Computed values

thermally driven ALD of rhodium on rhodium (211) with Rh(C5H7O2)3, O₂ and H₂ dosed in that order (doses: 10 Pa for 2 s then 100 Pa for 10 s then 100 Pa for 10 s, with 5 s purges, acac: acetylacetonate) was studied in a mean-field microkinetic model on optB88-vdW//rev-vdW-DF2 (worse than guessing on published processes) (remark: this model missed its lab check; every site acts as a step edge in the model; the model has no sink for the precursor's carbon, so any that stays limits growth; saturation is unsure, as dense layers rebuild the surface; self-limited growth; the cycles swing, perhaps falsely, and their mean is taken), where its net areal density of Rh atoms added per cycle at 100 °C equals 0.73 atoms/nm².